CdHgZn2S4 in P3m1 by SevenNet-0 (machine-learned potential) -> bulk modulus K 56 GPa
C5Ge3Si2 in Cm by PET-MAD-S 1.6 (machine-learned potential) -> bulk modulus K 185 GPa
BaZnPF in P4/nmm by DFT-PBE -> bulk modulus K 54 GPa
cubic MoRuSi in F-43m by PET-OMat-S (machine-learned potential) -> bulk modulus K 216 GPa